First-principles data

Calculations on cubic SrCeF6 (Fm-3m, No. 225) with r²SCAN yield an E_form of -4.03 eV per atom.
Calculations on monoclinic MgAu4Sn5 (C2/m, No. 12) with r²SCAN yield an E_form of -0.20 eV per atom.
With r²SCAN, we obtain for Ra2OsO5 (P4/mmm) an E_form of -2.14 eV per atom.
With HSE06, we obtain for Ra2BiTaO6 (C2) an E_form of -2.48 eV per atom.
Calculations on tetragonal LuOs2Si2 (I4/mmm, No. 139) with r²SCAN yield an E_form of -0.74 eV per atom.
Calculations on Na2AuSb (Cmcm) with PBE yield an E_form of -0.47 eV per atom.
Calculations on monoclinic VBN2 (C2/m, No. 12) with r²SCAN yield an E_form of -0.89 eV per atom.
Calculations on rhombohedral IrTe6Br3 (R-3c, No. 167) with PBE yield an E_form of -0.29 eV per atom.
With r²SCAN, we obtain for tetragonal SnS2 (I-42d, No. 122) an E_form of -0.41 eV per atom. In the lab, SnS2 (P-3m1) shows a formation enthalpy of -153.6 kJ/mol (298 K).
Calculations on Mn2FeAsO8 (Immm) with r2SCAN+U yield an E_form of -1.67 eV per atom.
With r²SCAN, we obtain for monoclinic NaCrTiO4 (P2/c, No. 13) an E_form of -2.73 eV per atom.
With PBEsol, we obtain for tetragonal ZrCuSiAs (P4/nmm, No. 129) an E_form of -0.69 eV per atom.
Calculations on orthorhombic Gd2Mn2I (Cmcm, No. 63) with r2SCAN+rVV10 yield an E_form of -0.41 eV per atom.
With r2SCAN+rVV10, we obtain for cubic TlGa3P4 (P-43m, No. 215) an E_form of -0.31 eV per atom.
With r2SCAN+U, we obtain for monoclinic MgFe2Mo2O8Cl2 (C2/m, No. 12) an E_form of -1.93 eV per atom.
Calculations on orthorhombic TiBrCl2 (Cmcm, No. 63) with r2SCAN+U+rVV10 yield an E_form of -1.71 eV per atom.
With r²SCAN, we obtain for VFeCoBe (P4/nmm) an E_form of -0.19 eV per atom.
With r2SCAN+U+rVV10, we obtain for monoclinic Li7V2O2Cl9 (C2/m, No. 12) an E_form of -2.00 eV per atom.
With r2SCAN+rVV10, we obtain for triclinic NbTeCl3 (P-1, No. 2) an E_form of -1.26 eV per atom.
Calculations on orthorhombic LiHgOCl (Pmma, No. 51) with PBE yield an E_form of -1.10 eV per atom.
Calculations on orthorhombic K2PdBi2 (Cmcm, No. 63) with r2SCAN+rVV10 yield an E_form of -0.35 eV per atom.
Calculations on monoclinic K3LuI6 (C2, No. 5) with r2SCAN+rVV10 yield an E_form of -1.59 eV per atom.
Calculations on Cs2I (Pnma) with PBE yield an E_form of -0.99 eV per atom.
With r2SCAN+U, we obtain for monoclinic La2CuFeO6 (P21/c, No. 14) an E_form of -2.60 eV per atom.
Calculations on hexagonal VFeB (P-62m, No. 189) (ISPIN = 1) with PBE yield an E_form of -0.57 eV per atom.
Calculations on rhombohedral TlGe3SbTe5 (R3m, No. 160) with HSEsol yield an E_form of -0.12 eV per atom.
Calculations on Cu2SnSiS4 (P3121) with r2SCAN+rVV10 yield an E_form of -0.50 eV per atom.
With r²SCAN, we obtain for cubic Ra2NbMoO6 (Fm-3m, No. 225) an E_form of -2.83 eV per atom.
Calculations on Sc2Pd2In (Cmmm) with r²SCAN yield an E_form of -0.81 eV per atom.
With r2SCANh, we obtain for tetragonal LaBiO2Cl2 (P4/nmm, No. 129) an E_form of -2.43 eV per atom.
Calculations on Na2Pt (I4/mcm) with PBE yield an E_form of -0.17 eV per atom.
Calculations on monoclinic (NH4)2B4O7·H2O (C2, No. 5) with r²SCAN yield an E_form of -1.46 eV per atom.